Simulation summary

tetragonal (P42/nmc) Hf0.5Zr0.5O2 with Ti on 12.5% of the cation sites (clamped to the polar phase's (111) plane at -2% biaxial strain, in its own lowest orientation, one quasi-random Hf14Zr14Ti4O64 cell) was studied in r2SCAN+rVV10 (remark: not checked against measurements; the tetragonal cell is distorted, and is tetragonal only on average), where its theoretical band gap (counting any defect levels) equals 3.6 eV. a bilayer of GaSe-type GaInSe2 (Se-In-Ga-Se from the bottom) on GaSe-type GaInSe2 (Se-Ga-In-Se from the bottom) in AbbA BccB stacking (stacking listed bottom to top, anions in uppercase) was studied in optB86b-vdW (remark: not checked against measurements), where its theoretical band gap equals 1.0 eV. Within rev-vdW-DF2, an AbA/BcB/CaC/AbA/CaC/AbA-stacked 6-layer WSe₂ (stacking listed bottom to top, anions in uppercase) (remark: not checked against measurements) is found to have a theoretical band gap of 1.0 eV. RP-phase Ba₅Zr₄O₁₃ (fully relaxed, space group C2/c) was studied in PBEsol (remark: this method missed its lab check; its symmetry isn't settled), where its theoretical band gap equals 3.2 eV. Within r2SCAN+rVV10, (Al,Mo)-codoped HfO₂ in the non-polar Pbcn phase, with Al on 12.5% and Mo on 6.25% of cation sites (0 GPa, Hf₂₆Al₄Mo₂O₆₄ quasirandom supercell, single configuration) (remark: not checked against measurements) is found to have a theoretical band gap (counting any defect levels) of 2.2 eV. layered hexagonal (held flat) AlN with Zn on 8.33% of the cation sites and Ti on 8.33% of the cation sites (clamped to the wurtzite phase's (0001) plane at +2% biaxial strain, one quasi-random Al40Zn4Ti4N48 cell) was studied in r2SCAN+rVV10 (remark: the same calculation in HSE06 missed its lab check), where its theoretical band gap (counting any defect levels) equals 1.4 eV. Within LDA, polar orthorhombic (Pca21) ZrO₂ with Ce on 12.5% of the cation sites (coherent with the (111) plane of the polar phase at +2% biaxial strain, in its own most stable orientation, one SQS supercell (Zr₂₈Ce₄O₆₄)) (remark: not checked against measurements) is found to have a theoretical band gap (counting any defect levels) of 2.0 eV. Within HSE06 on r2SCAN+rVV10 geometries, polar orthorhombic (Pca21) HfO₂ with Pr on 12.5% of the cation sites and compensating vacancies on 3.12% of the O sites (zero pressure, single Hf₂₈Pr₄O₆₂ SQS realization, uniform (no nucleation or domain walls) switching via Pbcm with through-plane O displacement past the cations) (remark: the polar phase is strongly distorted; includes an atom's hop to another site; 4f levels left out) is found to have a theoretical band gap (at the transition state) of 4.7 eV.